Relaxed structures from a DFT study of Sr on Zr's site in ZrO2 (P21/c)

They can include metastable forms and reference structures, such as a clean host or a free molecule. Learned potentials proposed many of the starting structures, and made any amorphous part.

A periodic cell (O96SrZr47, charge -1, net moment 1 μB), relaxed in HSE06:
144
Lattice="-4.2917 -10.4497 -5.2508 4.2917 -10.4497 5.2508 -11.1685 5.2249 5.2802" pbc="T T T"
Zr -3.374 -10.224 -3.726
O -4.968 -9.121 -2.714
O -4.523 -11.81 -2.462
O -4.501 -6.578 -2.516
O -2.628 -14.781 -1.835
O -7.788 -9.585 -1.849
O -2.618 -9.55 -1.84
O -2.621 -4.284 -1.793
Zr -6.06 -10.668 -1.533
Zr -6.097 -5.484 -1.543
Zr -3.823 -13.288 -1.09
Zr -8.982 -8.074 -1.101
Zr -3.831 -8.064 -1.104
O -2.08 -17.418 -0.817
O -7.251 -12.18 -0.832
O -2.132 -12.156 -0.797
O -7.26 -6.982 -0.813
O -12.403 -6.944 -0.785
O -2.124 -6.93 -0.808
O -5.391 -14.405 -0.124
O -0.248 -14.38 -0.13
O -10.538 -9.186 -0.116
O -5.408 -9.195 -0.121
O -0.225 -9.177 -0.144
O -10.51 -3.954 -0.113
O -5.448 -3.991 -0.118
O -0.227 -3.987 -0.105
O -0.09 -19.465 0.03
O -4.944 -11.72 0.136
O -10.075 -6.498 0.131
O -4.94 -6.507 0.107
O -3.066 -13.956 0.8
O -8.214 -8.729 0.797
O -3.093 -8.722 0.782
O -13.243 -3.555 0.809
O -8.218 -3.474 0.826
O -3.118 -3.504 0.829
Zr -1.314 -18.072 1.088
Zr -6.505 -12.844 1.098
Zr -1.354 -12.836 1.076
Zr -11.651 -7.617 1.109
Zr -6.501 -7.623 1.099
Zr -1.363 -7.615 1.09
Zr -1.312 -2.464 1.142
Zr -11.627 -2.388 1.128
Zr -6.511 -2.377 1.113
Zr -4.262 -15.453 1.532
Zr 0.913 -15.438 1.501
Zr -9.406 -10.229 1.544
Zr -4.264 -10.233 1.526
Zr 0.9 -10.225 1.485
Zr -9.399 -5.005 1.533
Zr -4.263 -5.017 1.53
Zr 0.931 -5.016 1.514
Zr -4.238 0.227 1.503
O -2.497 -0.882 1.709
O -2.546 -16.557 1.818
O -7.688 -11.343 1.832
O -2.563 -11.347 1.819
O -7.67 -6.092 1.797
O -2.544 -6.117 1.833
O -7.687 -0.868 1.826
O -12.828 -6.13 1.865
O -0.679 -14.36 2.502
O -5.811 -14.319 2.508
O -10.964 -9.085 2.522
O -5.83 -9.103 2.505
O -0.838 -9.093 2.454
O -10.949 -3.878 2.525
O -5.818 -3.876 2.503
O -0.663 -3.899 2.51
O -5.816 1.348 2.506
O -0.243 -11.827 2.72
O -5.358 -6.578 2.731
O -0.21 -6.561 2.739
O -5.361 -1.338 2.735
O -5.347 -17.023 2.762
O -5.366 -11.79 2.76
O -10.496 -11.729 2.779
O -10.495 -6.557 2.756
O -10.505 -1.344 2.773
O -8.612 -14.785 3.441
O -3.501 -14.795 3.438
O -8.638 -9.565 3.424
O -3.525 -9.582 3.436
O 1.376 -9.568 3.366
O -8.64 -4.351 3.444
O -3.501 -4.356 3.434
O -8.644 0.905 3.429
Zr -6.918 -15.891 3.739
Zr -6.916 -10.658 3.735
Zr -1.776 -10.639 3.694
Zr -6.92 -5.451 3.724
Zr -1.786 -5.455 3.732
Zr -12.071 -5.45 3.738
Zr -6.931 -0.209 3.724
Zr -12.07 -10.663 3.754
Zr -12.055 -0.232 3.754
Zr 0.315 -13.332 4.144
Zr 0.441 -8.042 4.14
Zr -4.684 -2.839 4.146
Zr -9.785 -13.262 4.177
Zr -4.673 -13.27 4.16
Zr -9.822 -8.053 4.158
Zr -4.692 -8.053 4.154
Zr -9.817 -2.838 4.173
Zr -9.853 2.422 4.158
O 2.249 -12.576 4.303
O -8.075 -7.005 4.384
O -2.962 -6.966 4.446
O -8.106 -1.715 4.445
O -2.945 -12.179 4.452
O -8.099 -12.143 4.489
O -6.24 -9.181 5.139
O -1.107 -9.183 5.141
O -6.245 -3.954 5.114
O -0.613 -11.73 5.348
O -5.781 -6.476 5.327
O -10.928 -11.651 5.392
O -5.772 -11.709 5.389
O -10.978 -6.501 5.359
O -0.663 -6.477 5.384
O -10.94 -1.279 5.389
O -5.777 -1.265 5.374
O -10.89 3.857 5.527
O -9.067 -8.754 6.044
O 1.244 -8.721 6.04
O -3.904 -3.501 6.029
O -3.928 -8.71 6.059
O -9.063 -3.472 6.072
O -9.042 1.691 6.058
Zr -7.35 -7.586 6.358
Zr -2.212 -7.612 6.362
Zr -7.327 -2.376 6.359
Zr -5.122 -10.204 6.793
Zr -5.105 -5.012 6.782
O -8.605 -6.13 6.875
O -8.562 -11.346 7.125
O -3.347 -6.079 7.069
O -8.533 -0.887 7.099
O -6.527 -3.747 7.71
O -6.712 -9.137 7.782
O -6.07 -6.66 7.889
Sr -7.783 -5.346 9.018

A periodic cell (O96SrZr47), relaxed in HSE06:
144
Lattice="-4.2917 -10.4497 -5.2508 4.2917 -10.4497 5.2508 -11.1685 5.2249 5.2802" pbc="T T T"
Zr -3.379 -10.234 -3.739
O -4.953 -9.124 -2.695
O -4.516 -11.795 -2.463
O -4.484 -6.601 -2.492
O -2.604 -9.54 -1.851
O -2.63 -14.8 -1.809
O -7.762 -9.527 -1.85
O -2.639 -4.381 -1.827
Zr -6.061 -10.677 -1.51
Zr -6.056 -5.464 -1.524
Zr -3.835 -13.279 -1.095
Zr -8.967 -8.051 -1.082
Zr -3.812 -8.082 -1.081
O -2.031 -17.439 -0.799
O -7.269 -12.158 -0.777
O -2.141 -12.155 -0.78
O -7.247 -6.951 -0.781
O -12.408 -6.945 -0.775
O -2.103 -6.928 -0.766
O -0.217 -9.199 -0.186
O -5.395 -14.388 -0.11
O -0.228 -14.383 -0.141
O -10.524 -9.179 -0.101
O -5.349 -9.187 -0.087
O -10.51 -3.964 -0.104
O -5.423 -3.981 -0.102
O -0.226 -3.967 -0.121
O -0.093 -19.464 0.035
O -10.072 -6.498 0.138
O -4.916 -6.514 0.123
O -4.932 -11.72 0.151
O -3.065 -13.955 0.816
O -2.978 -8.771 0.807
O -8.189 -8.736 0.805
O -13.244 -3.561 0.806
O -3.091 -3.565 0.85
O -8.216 -3.484 0.843
Zr -1.236 -18.072 1.147
Zr -1.349 -12.879 1.1
Zr -6.504 -12.842 1.112
Zr -11.639 -7.627 1.103
Zr -6.486 -7.625 1.113
Zr -1.352 -7.544 1.057
Zr -11.626 -2.399 1.131
Zr -6.5 -2.396 1.138
Zr -1.363 -2.404 1.089
Zr 0.943 -10.361 1.248
Zr 0.938 -15.437 1.517
Zr -9.386 -10.237 1.542
Zr -9.391 -5.018 1.543
Zr -4.291 -5.014 1.528
Zr 0.932 -4.982 1.523
Zr -4.25 0.219 1.544
Zr -4.246 -15.407 1.6
Zr -4.224 -10.247 1.553
O -2.562 -16.601 1.83
O -7.66 -6.104 1.825
O -2.551 -6.123 1.838
O -7.683 -0.871 1.843
O -2.526 -11.368 1.873
O -7.672 -11.341 1.851
O -12.833 -6.138 1.854
O -2.549 -0.902 1.852
O -0.679 -14.391 2.483
O -5.81 -14.311 2.539
O -0.577 -9.274 2.468
O -10.956 -9.104 2.523
O -5.777 -9.112 2.525
O -10.937 -3.883 2.514
O -5.828 -3.878 2.527
O -0.66 -3.906 2.512
O -5.816 1.348 2.53
O -0.205 -11.859 2.706
O -10.494 -6.577 2.739
O -5.348 -6.583 2.75
O -5.364 -17.016 2.782
O -5.338 -11.785 2.776
O -10.483 -11.721 2.786
O -0.252 -6.619 2.781
O -10.495 -1.34 2.781
O -5.362 -1.332 2.763
O 0.715 -9.384 3.135
O -8.62 -14.774 3.444
O -8.611 -9.562 3.419
O -3.426 -9.549 3.44
O -3.515 -4.341 3.44
O -8.65 0.918 3.44
O -3.477 -14.778 3.457
O -8.646 -4.364 3.466
Zr -6.899 -10.666 3.746
Zr -12.034 -10.636 3.748
Zr -12.097 -5.468 3.697
Zr -6.91 -5.454 3.742
Zr -1.823 -5.401 3.723
Zr -12.061 -0.202 3.744
Zr -6.943 -0.196 3.739
Zr -6.932 -15.893 3.756
Zr -1.763 -10.739 3.773
Zr -9.798 -8.078 4.139
Zr -9.782 -13.262 4.184
Zr -4.691 -13.276 4.189
Zr 0.474 -13.326 4.172
Zr -4.663 -8.056 4.159
Zr -9.811 -2.832 4.155
Zr -4.692 -2.827 4.18
Zr -9.883 2.459 4.166
Zr 0.432 -7.758 4.434
O -8.086 -6.982 4.418
O 2.114 -12.334 4.525
O -2.963 -12.183 4.487
O -8.087 -12.147 4.488
O -2.948 -6.947 4.477
O -8.112 -1.715 4.46
O -6.227 -9.181 5.147
O -6.251 -3.955 5.14
O -1.089 -9.129 5.172
O -10.976 -6.556 5.295
O -5.773 -6.485 5.347
O -10.919 -11.659 5.411
O -5.763 -11.717 5.398
O -0.646 -11.715 5.388
O -0.683 -6.419 5.45
O -10.932 -1.269 5.408
O -5.785 -1.264 5.39
O -10.894 3.903 5.494
O 1.354 -8.823 5.969
O -9.051 -8.747 6.044
O -3.934 -8.717 6.073
O -9.057 -3.515 6.075
O -3.91 -3.505 6.052
O -9.05 1.7 6.073
Zr -7.317 -7.607 6.364
Zr -2.266 -7.618 6.41
Zr -7.338 -2.366 6.37
Zr -5.119 -10.224 6.815
Zr -5.141 -5.001 6.816
O -8.604 -6.139 6.914
O -8.54 -11.365 7.122
O -3.388 -6.089 7.102
O -8.544 -0.894 7.122
O -6.573 -3.738 7.74
O -6.708 -9.126 7.78
O -6.148 -6.616 7.924
Sr -7.974 -5.253 9.053

A periodic cell (O96SrZr47, charge -2), relaxed in HSE06:
144
Lattice="-4.2917 -10.4497 -5.2508 4.2917 -10.4497 5.2508 -11.1685 5.2249 5.2802" pbc="T T T"
Zr -3.373 -10.228 -3.714
O -4.968 -9.123 -2.698
O -4.515 -11.791 -2.453
O -4.507 -6.59 -2.506
O -2.624 -14.766 -1.837
O -7.789 -9.559 -1.82
O -2.613 -9.555 -1.829
O -2.661 -4.4 -1.81
Zr -6.066 -10.673 -1.511
Zr -6.065 -5.449 -1.528
Zr -3.828 -13.281 -1.097
Zr -8.972 -8.059 -1.086
Zr -3.831 -8.071 -1.093
O -2.098 -17.385 -0.78
O -7.264 -12.174 -0.789
O -2.131 -12.154 -0.785
O -12.393 -6.952 -0.78
O -7.256 -6.954 -0.792
O -2.111 -6.967 -0.799
O -5.393 -14.393 -0.118
O -0.247 -14.382 -0.13
O -10.53 -9.184 -0.107
O -5.408 -9.187 -0.1
O -0.221 -9.185 -0.131
O -10.508 -3.958 -0.105
O -5.418 -3.973 -0.104
O -0.222 -3.988 -0.114
O -0.094 -19.465 0.046
O -4.943 -11.718 0.15
O -10.073 -6.495 0.146
O -4.931 -6.505 0.117
O -3.063 -13.958 0.801
O -8.213 -8.72 0.818
O -3.09 -8.734 0.795
O -13.24 -3.56 0.815
O -8.212 -3.481 0.829
O -3.101 -3.546 0.871
Zr -1.314 -18.069 1.106
Zr -6.504 -12.844 1.113
Zr -1.344 -12.843 1.101
Zr -11.65 -7.618 1.117
Zr -6.497 -7.62 1.107
Zr -1.364 -7.619 1.104
Zr -11.623 -2.392 1.135
Zr -6.492 -2.382 1.112
Zr -1.353 -2.408 1.096
Zr -4.251 -15.448 1.542
Zr 0.914 -15.443 1.524
Zr -4.259 -10.235 1.544
Zr 0.9 -10.221 1.499
Zr -9.395 -5.002 1.545
Zr -4.274 -5.022 1.539
Zr 0.911 -5.002 1.518
Zr -4.24 0.23 1.527
Zr -9.406 -10.227 1.555
O -2.547 -16.557 1.841
O -2.564 -11.361 1.841
O -7.688 -11.338 1.846
O -7.669 -6.091 1.814
O -2.551 -6.13 1.847
O -7.685 -0.872 1.837
O -2.534 -0.884 1.832
O -12.818 -6.131 1.876
O -5.807 -14.322 2.519
O -0.674 -14.349 2.493
O -10.961 -9.082 2.528
O -5.828 -9.107 2.519
O -0.837 -9.101 2.468
O -10.946 -3.879 2.535
O -5.821 -3.879 2.516
O -0.665 -3.896 2.511
O -5.815 1.35 2.514
O -0.226 -11.805 2.738
O -5.361 -6.584 2.743
O -5.347 -17.021 2.774
O -5.369 -11.792 2.772
O -10.5 -11.721 2.794
O -10.489 -6.558 2.77
O -0.213 -6.559 2.75
O -10.5 -1.343 2.78
O -5.364 -1.342 2.76
O 1.432 -9.471 3.317
O -3.49 -14.782 3.445
O -8.637 -9.565 3.438
O -3.519 -9.582 3.448
O -8.635 -4.344 3.447
O -8.641 0.908 3.433
O -8.615 -14.792 3.455
O -3.509 -4.36 3.457
Zr -6.92 -15.893 3.749
Zr -6.917 -10.659 3.747
Zr -1.763 -10.656 3.715
Zr -6.92 -5.45 3.736
Zr -1.784 -5.439 3.734
Zr -6.931 -0.209 3.733
Zr -12.078 -10.662 3.767
Zr -12.071 -5.458 3.753
Zr -12.083 -0.23 3.756
Zr -9.792 -13.263 4.19
Zr -4.67 -13.272 4.171
Zr 0.473 -13.301 4.182
Zr -9.825 -8.056 4.172
Zr -4.684 -8.057 4.165
Zr 0.439 -8.032 4.15
Zr -9.821 -2.834 4.181
Zr -4.684 -2.841 4.165
Zr -9.858 2.42 4.169
O -8.078 -7 4.399
O 2.154 -12.38 4.519
O -8.094 -12.155 4.486
O -2.958 -12.172 4.467
O -2.96 -6.963 4.457
O -8.111 -1.705 4.458
O -6.236 -9.183 5.149
O -1.101 -9.171 5.146
O -6.244 -3.954 5.126
O -5.78 -6.475 5.337
O -10.931 -11.662 5.403
O -5.771 -11.71 5.397
O -0.638 -11.711 5.382
O -10.976 -6.509 5.371
O -0.665 -6.463 5.397
O -10.945 -1.284 5.405
O -5.783 -1.265 5.394
O -10.843 3.864 5.534
O 1.255 -8.74 6.042
O -9.064 -8.756 6.054
O -3.925 -8.711 6.069
O -9.048 -3.487 6.052
O -3.905 -3.502 6.051
O -9.033 1.682 6.06
Zr -7.349 -7.588 6.367
Zr -2.209 -7.608 6.369
Zr -7.337 -2.371 6.373
Zr -5.12 -10.21 6.807
Zr -5.11 -5.011 6.797
O -8.615 -6.151 6.9
O -8.547 -11.362 7.11
O -3.348 -6.079 7.079
O -8.548 -0.896 7.119
O -6.521 -3.737 7.717
O -6.716 -9.136 7.787
O -6.068 -6.662 7.895
Sr -7.792 -5.361 9.038
